Formula  Symmetry  Case  Method  Remark  WF [eV]
Ti$_2$Se$_3$ (010) surface  No. 11  slab thickness = 8.8 Å  GAM  -  4.61
MgRh$_2$ (10$\bar{1}$0) surface  No. 194  slab thickness = 13.2 Å  rev-vdW-DF2  -  4.36
Ta$_4$VMo (101) surface  No. 123  slab thickness = 12.1 Å  r2SCAN meta-GGA  -  3.76
Fe$_2$Te  No. 164  free-standing 2D crystal, 1-layer  r2SCAN+SOC  doubtful  3.99
In$_2$AlSb$_3$ (100) surface  No. 59  slab thickness = 5.0 Å  SOGGA  doubtful  4.34
Cr$_4$Ni (010) surface  No. 69  slab thickness = 7.7 Å  DFT (PBEsol)  -  4.91
RbPdF$_6$ (11$\bar{2}$0) surface  No. 166  slab thickness = 11.6 Å  HSE03  -  9.94
NbCoP (10$\bar{1}$0) surface  No. 189  slab thickness = 20.8 Å  DFT (PBEsol)  -  3.88